Calculated properties

hydroxyl-covered (0001) plane of α-phase Al₂O₃ with 15.3 × 10¹⁴ bridging OH groups per cm², ordered monolayer of the aminosilane C8H21NSi (O-H* + R-SiMe2(NMe2) → O-SiMe2R* + HNMe2, R = butyl), Γ = 2.04 molecules nm⁻², 2/cell by rev-vdW-DF2 (remark: this kind of calculation missed its lab check) -> monolayer thickness (top atom of the uncoated surface to top atom of the molecules, excluding H) 5.0 angstrom